Q: What does DFT-LDA give for HgAlSBr (P3m1)?
A: The lowest optical phonon frequency at Γ (imaginary shown as negative) is 24.54 cm⁻¹.

Task: estimate the DFT (PBEsol) result for MgPb5SSe5 (P2/m) ((001)-plane biaxial strain: +4.5%).
Answer: lowest optical phonon frequency at Γ (imaginary shown as negative) 13.34 cm⁻¹